crystal & space group & functional & ΔE$_f$ [eV per atom] \\
\hline
SnSiO4 & P63 & DFT-PBE & -2.0 \\